First-principles data

| Compound | Space group | System | Theory | Remark | Carbon-13 contact hyperfine coupling [MHz] | Dipolar ¹³C hyperfine coupling constant T (A∥ = a_iso + 2T) [MHz] |
|---|---|---|---|---|---|---|
| 4H-carborundum | P63mc | complex of a magnesium substitutional on silicon and a phosphorus substitutional on carbon (Mg_Si–P_C), 4H polytype, charge +2, spin 3/2, on the quasi-cubic site of C and the quasi-cubic site of Si, about C3v symmetry, nucleus: C with 3 Si at 1.85 to 1.89 Å and 1 Mg at 2.09 Å, with the most spin, mean of 3 alike | r2SCAN on HSE06 geometries | in a test radical the isotropic part was over 25% off the all-electron value | 28.3 | 16.6 |